## In-Ga-O in the amorphous phase (In:Ga at. ratio 3:1), O atom (neighbours Ga at 1.93 Å (which has 4 O), In at 2.20 Å (5 O), In at 2.37 Å (5 O), In at 2.42 Å (6 O); 3.18 Å from the defect) at an O vacancy (charge 0; the missing O was bonded to 2 In and 2 Ga; nearest metals Ga at 1.7 Å, In at 2.3 Å, Ga at 2.4 Å, In at 2.5 Å and Ga at 3.5 Å), broadening width 1 eV, energies corrected to reproduce the experimental peak in ZnO
r2SCAN with half a core hole results
remark: such values missed their lab check; a learned potential made the glass; the structure isn't a minimum in HSE06; it may ionize in a larger cell
oxygen K-edge XAS onset (0.25 Mb cross-section threshold): 531.68 eV
normalized first moment of the O K-edge XAS spectrum over 528–548 eV: 537.97 eV
X-ray absorption peak energy E_p (O K edge, 1st of 2 peaks): 533.2 eV
position of the 2nd of 2 oxygen K-edge absorption peaks: 538.8 eV

## Co on Co(0001) by thermal ALD, Co(EtCp)2 pulse then N₂O pulse, doses: 10 Pa for 2 s then 100 Pa for 10 s, with 5 s purges
a mean-field microkinetic model on rev-vdW-DF2 (worse than guessing on published processes) results
remark: this model missed its lab check; may miss an oxide, with no Hubbard U; the model has no sink for the precursor's carbon, so any that stays limits growth; saturation is unsure, as dense layers rebuild the surface; no growth of Co, with solid C favoured; that may be false, as this functional puts deposition too far uphill
net Co growth per cycle at 100 °C: 0.00 atoms/nm²
net Co growth per cycle at 200 °C: 0.00 atoms/nm²

## corundum-type Ga₂O₃, As(O) center, 1E20 defects/cm3 of charge +5, As shifted off its lattice site (interstitial-like, adjacent vacancy), phonon scattering by carriers not included
r2SCAN + T-matrix and Boltzmann transport results
remark: this method missed its lab check on dopants that give free carriers; the defect's scattering is probably a little low; rough, as a distortion around the defect is nearly unstable
κ_L (⊥ c, 300 K): 8.37 W/(m·K)
phonon thermal conductivity parallel to the c-axis at room temperature: 9.93 W/(m·K)

## individual Ru adatom on Au(111) at +3% (tensile) in-plane biaxial strain
RPBE results
remark: not checked against measurements; the adatom is metastable, as it's lower once it enters or rearranges the surface
lowest hopping diffusion barrier: 0.076 eV

## TaC (Fm-3m, No. 225), free-standing (100) slab, 1.34 nm thick,, conduction along [011] at 300 K, 6 atomic planes thick
PBEsol + non-self-consistent spin-orbit coupling on rescaled r2SCAN geometries results
remark: not checked against measurements
ballistic Landauer conductance per unit width at μ − E_F = -0.2 eV: 15.2 G₀/nm
ballistic Landauer conductance per unit width at μ − E_F = -0.1 eV: 15.9 G₀/nm
ballistic Landauer conductance per unit width at μ − E_F = +0.1 eV: 16.6 G₀/nm
ballistic Landauer conductance per unit width at μ − E_F = +0.2 eV: 17.7 G₀/nm

## gas-phase dissociative ionization e⁻ + SeMe(NEt2) → Se(NEt2) + CH3⁺ + 2 e⁻
CCSD(T)//ωB97X-D3(BJ) results
remark: not checked against measurements
thermochemical threshold at 0 K: 12.02 eV

## clean m-ZrO₂(-111), surface O atom (bonded to 2 Zr, and to Si of the adsorbate; 0.1 Å above the adsorbate-free surface's top heavy atom) beside intact adsorbed Si2Cl6, at a coverage of 0.75/nm²
PBEsol ΔSCF on r2SCAN+rVV10 geometries results
remark: its lab check passed, but had no case like this; at best metastable, as a reacted form is lower
E_B(O 1s) (adsorbate-free surface E_vac = 0, calibrated to one experimental line): 535.72 eV
binding energy offset of the oxygen 1s photoemission peak from the substrate's own peak: 0.38 eV

## GaN(000-1) with adsorbed H, reaction InCH3(g) + H* → InH(CH3)* (insertion in a surface bond) at a surface N atom, H on 3 of every 4 surface atoms, 1.05 nm² slab cell
RPBE//r2SCAN+rVV10 results
remark: not checked against measurements
activation energy from the adsorbed state: 1.51 eV
TS energy vs. separated reactants: 1.12 eV
ΔE‡_rev: 1.08 eV

## InGaZnO₄ (amorphous, low density, 5.24 g/cm³), metal with a share of the trapped electrons at an O vacancy (charge 0)
r2SCAN results
remark: such values missed their lab check; a learned potential made the glass; some sites aren't minima in HSE06; some sites include a lasting rearrangement of the glass
mean absolute ⁷¹Ga NQCC (C_Q) across 26 sites where that atom is Ga: 20.3 MHz
lowest gallium-71 quadrupolar coupling magnitude C_Q across 26 sites where the atom is gallium: 9.5 MHz
highest gallium-71 quadrupolar coupling magnitude C_Q across 26 sites where the atom is gallium: 36.5 MHz
1σ variability of the ⁷¹Ga QCC magnitude (C_Q) among 26 Ga sites: 7.3 MHz

## CH adsorbed on Ir(211) with an O precoverage of 3.7 nm⁻², supercell area of 1.09 nm²
rev-vdW-DF2 results
shortest interfacial C–Ir bond, adsorbate C to surface Ir: 2.01 Å
intra-adsorbate C–H bond length: 1.10 Å

## one W atom coadsorbed with 0.25 monolayer of N on Rh(111)
RPBE results
remark: not checked against measurements; the added element's arrangement is assumed
lowest hopping diffusion barrier: 1.173 eV

## N₂H₄/Ru(0001) precovered with cod at a density of 1.3 nm⁻², 1.59 nm² cell, cod: 1,5-cyclooctadiene
rev-vdW-DF2 results
remark: this method missed its lab check on clean surfaces; the clean surface's cell may differ in width
ΔΔE_ads vs. clean surface (positive = weaker binding): 0.40 eV

## a single Bi adatom at an A step (with a square microfacet) of Ti(0001)
transition-state theory on r2SCAN+rVV10 with PBEsol's prefactor results
remark: this method missed its lab check on barriers; the prefactor is assumed, and may be tenfold off
rate constant k(25 °C) per path for descent of the step by the exchange mechanism: 2.8e+08 s⁻¹
rate constant k(100 °C) per path for descent of the step by the exchange mechanism: 1.4e+09 s⁻¹
rate constant k(250 °C) per path for descent of the step by the exchange mechanism: 8.7e+09 s⁻¹
rate constant k(400 °C) per path for descent of the step by the exchange mechanism: 2.4e+10 s⁻¹

## GaSb:Mg (F-43m, N_Mg = 5.5×10²⁰ cm⁻³, 3.12% of Ga sites), periodically repeated neutral impurity, at the pure host's r2SCAN+rVV10 lattice constants, SOC not included
r2SCAN results
remark: not checked against measurements
ratio of free-hole concentration to dopant concentration: 1

## bare Ta(110), reaction Cl* + SiH3* → SiH3Cl (ligand's removal by a reducing agent's fragment; following SiH3Cl → SiH3* + Cl*; the grafted Si is bonded to four Ta of the surface), 1.23 nm² cell
r2SCAN+rVV10 results
remark: not checked against measurements
reaction energy to the separated products: 4.18 eV

## clean Mo(110), surface Mo atom (bonded to 10 Mo, and to O and C of the adsorbate; level with the adsorbate-free surface's top heavy atom; one of 3 alike) beside intact adsorbed Cr(CO)6, at a coverage of 0.89/nm²
r2SCAN on r2SCAN+rVV10 geometries results
ground-state Bader charge of Mo: 0.33 e
net Bader charge of the core-ionized molybdenum atom, core-hole charge included: -0.12 e

## interstitial O atom in the vicinity of the a-Al₂O₃/a-SiO₂ interface, at a depth of 2.0 Å in amorphous Al₂O₃ from interface 1, bonded to 1 Al + 1 O for q = +1 and to 3 Al for q = -2
HSE06 results
remark: one site in one model; a metastable level; includes a wider rearrangement of the stack; not converged with the cell's size; its depth differs with its charge; this method missed its lab check
trap energy E_T − E_V for the 0/-1 transition, with respect to the a-Al₂O₃ valence band: 1.65 eV
energy from the 0/-1 transition level up to the amorphous Al₂O₃ CBM: 3.79 eV
trap energy E_T − E_V for the 0/-1 transition, with respect to the a-SiO₂ valence band: 2.16 eV
energy from the 0/-1 transition level up to the amorphous SiO₂ CBM: 5.31 eV
trap energy E_T − E_V for the -1/-2 transition, with respect to the a-Al₂O₃ valence band: 1.48 eV
energy from the -1/-2 transition level up to the amorphous Al₂O₃ CBM: 3.96 eV

## H₂/θ-CuAl₂(001) (Al termination, I precoverage 7.5 nm⁻²), supercell area of 1.46 nm²
rev-vdW-DF2 results
remark: this method missed its lab check on clean surfaces; the surface itself rearranges; may include a further rebuilding of the surface
adsorption energy (negative values indicate binding): -0.06 eV
ΔΔE_ads vs. clean surface (positive = weaker binding): -0.01 eV

## GaAlAs2 (P-4m2) with C on 6.25% of the As sites (1.4×10²¹ cm⁻³), ordered alloy, periodic array of neutral dopants, at the undoped r2SCAN lattice, site symmetry mm2
r2SCAN results
remark: not checked against measurements
⟨d_NN⟩ around C: 2.042 Å
shortest nearest-neighbour bond length at the carbon atom: 2.022 Å
longest bond distance from C to its first coordination shell: 2.062 Å
displacement of the C atom from its ideal lattice site: 0.03 Å
mean undoped-host bond length at the substitution site: 2.457 Å

## Nb-substituted perovskite KTaO₃ (1 Nb on Ta sites per 8 formula units), unstressed R3m cell, pseudocubic setting a ≤ b ≤ c, monodomain, constant strain, 0 K
r2SCAN+rVV10 with PBEsol's Born charges and ε∞ results
remark: this method missed its lab check; functionals disagree on whether it's polar; the soft mode is very sensitive to the pseudopotentials; the cell is polar, so this may be a frozen ferroelectric's response
average total (electronic + ionic) dielectric constant: 268
ε_s along a: 268
static permittivity in the b direction: 268
static ε_r along c: 268

## LaCl₃(10-10), reaction La(HCOO)* + Cl* + HCOOH(g) → La(HCOO)2* + HCl(g) at a top La atom (originally bonded to 8 Cl), 1.96 nm² supercell
HSE06-D3(BJ)//r2SCAN+rVV10 results
remark: not checked against measurements
ΔE_rxn for the ligand-uptake step: 0.04 eV

## decomposition of the NH adsorbate to H and N adatoms on aluminum-terminated Ni₂Al₃(10-11)
rev-vdW-DF2 results
remark: not checked against measurements
reaction energy at infinite separation of the adsorbed species: -0.43 eV

## bare Si(100), with buckled dimers (p(2×2)), one impact of a neutral 75 eV Ar atom, incident along the normal, aimed at a point 0.1 Å from the middle of the widest gap between the top atoms, on a line that passes 2.00 Å from Si 1.4 Å below the top and 0.10 Å from Si 2.7 Å below the top, slab at 0 K, at the moment of the greatest force on the projectile
RPBE on r2SCAN geometries results
remark: not checked against measurements; one trajectory, not a mean
potential energy relative to the slab at rest and the projectile at infinity: 34.60 eV

## In-Ga-O in the amorphous phase (In:Ga at. ratio 1:2), O atom (bonded to 1 In and 2 Ga; 3.75 Å from the defect) at interstitial H (charge -1; as H on metal; nearest metals Ga at 1.7 Å, Ga at 1.9 Å, In at 3.3 Å, Ga at 3.4 Å and Ga at 3.4 Å)
r2SCAN results
remark: such values missed their lab check; a learned potential made the glass; usually not the lowest form at this charge
oxygen-17 quadrupolar coupling C_Q: 4.64 MHz
electric field gradient asymmetry parameter: 0.58